First-principles data

c-boron nitride, manganese replacing boron, charge +2, spin 1, about Td symmetry, nucleus: B with 4 N at 1.55 to 1.56 Å, 5.13 Å from the atom with the most spin, mean of 12 alike by hybrid DFT (HSE06) (remark: in a test radical the isotropic part was over 25% off the all-electron value) -> ¹¹B Fermi contact term A_iso 0.27 MHz, dipolar hyperfine coupling T of ¹¹B (A∥ = a_iso + 2T) 0.14 MHz